With r2SCAN+rVV10, we obtain for triclinic Ca4 Hf1 N4 (P-1) a net moment of 0.00 μB/atom. Calculations on Y3In2Ga3O12 (Ia-3d) with DFT-HSE06 yield a net moment of 0.00 μB/atom. Calculations on orthorhombic Al1 Te1 Y2 (Cmcm) with r2SCAN+rVV10 yield a net moment of 0.00 μB/atom. With DFT-r2SCAN, we obtain for hexagonal In1 Mg1 Tm1 (P-62m) (remark: 4f moments left out) a net moment of 0.00 μB/atom. Calculations on monoclinic Al2 Te6 Zn3 (C2) with DFT-r2SCAN yield a net moment of 0.00 μB/atom. Calculations on monoclinic Ag3 Ga1 Mg2 (P2/m) with BEEF-vdW yield a net moment of 0.00 μB/atom. Calculations on tetragonal Au1 Mn1 (P4/mmm) with DFT-r2SCAN yield a net moment of 0.00 μB/atom. Calculations on trigonal manganese(II) ferrocyanide (P-31m) with DFT-r2SCAN yield a net moment of 0.00 μB/atom.